DFT results

HSE06 on r2SCAN geometries predicts that an O atom (bonded to 4 In; 3.39 Å from the defect) at an O vacancy (charge 0; the missing O was bonded to 3 In and 1 Ga; nearest metals In at 1.9 Å, In at 2.2 Å, In at 2.5 Å, Ga at 3.1 Å and Ga at 3.5 Å) in amorphous In-Ga mixed oxide with a molar In-to-Ga ratio of 3:1 (remark: such values missed their lab check; a learned potential made the glass; it may ionize in a larger cell; includes a lasting rearrangement of the glass) has an oxygen-17 quadrupolar coupling C_Q of -2.17 MHz.
HSE06 on r2SCAN geometries gives an O atom (bonded to 3 Ga and 1 Zn; 3.28 Å from the defect) at an O vacancy holding one H (charge +1; as H on metal; the missing O was bonded to 2 In and 1 Zn; nearest metals In at 2.1 Å, In at 2.1 Å, Zn at 2.3 Å, Ga at 2.9 Å and Zn at 3.1 Å) in glassy InGaZnO4 (remark: such values missed their lab check; a learned potential made the glass; the structure isn't a minimum in HSE06) an oxygen-17 quadrupolar coupling C_Q of 4.19 MHz.
LAK on r2SCAN geometries gives an O atom (bonded to 2 Ga and 1 Zn; 3.22 Å from the defect) at an O vacancy (charge 0; the missing O was bonded to 2 Ga and 2 Zn; nearest metals Ga at 1.5 Å, Ga at 1.7 Å, Zn at 2.5 Å, Zn at 2.6 Å and Ga at 3.3 Å) in amorphous Ga-Zn mixed oxide with a molar Ga-to-Zn ratio of 5:1 (remark: such values missed their lab check; a learned potential made the glass) an oxygen-17 quadrupolar coupling C_Q of 4.93 MHz.
r2SCAN with semicore states gives an O atom (bonded to 1 In and 2 Zn at 1.97 to 2.05 Å) in amorphous In-Zn mixed oxide with a molar In-to-Zn ratio of 1:2 (defect-free, quenched sample 2) (remark: such values missed their lab check; a learned potential made the glass; the sign means little, as η is near 1) an oxygen-17 quadrupolar coupling C_Q of -3.34 MHz.